DFT results

r2SCAN meta-GGA gives Rb substituting for Cs in CsCaAt3 (P63/mmc) (1 in 6) a lattice constant a of 8.701 Å, a lattice constant c of 7.704 Å and a change in volume per atom of -0.302 %.